Crystal & Case & Theory & Remark & Minimum Xe ion energy to give the threshold recoil (for any lasting damage) [eV] & Minimum electron energy to give the threshold recoil (for any lasting damage) [keV] \\
\hline
AlF3 & recoiling Al atom, α-AlF3 structure, bonded to 6 F, 176-atom cell at 0 K, kicked along [1 -0.14 -0.86 -0.18], 22° from pointing at a bonded neighbour, on a line that passes 0.5 Å from the F atom 4.1 Å ahead & r²SCAN molecular dynamics & not checked against measurements; from the kinematics of one head-on collision with a free atom & 95.1 & 457 \\